HSE06 on r2SCAN+rVV10 geometries run on a free-standing (011) film of 8 cation layers cut from polar orthorhombic (Pca21) Hf0.5Zr0.5O2, polar axis c, Hf and Zr in alternate planes, with 1 × (O added as a peroxide) on each face per 37 Å² cell, faces named by its polarization as cut (remark: not checked against measurements) finished: E(parent bulk) − E(monoclinic P21/c bulk) = 66.5 meV per cation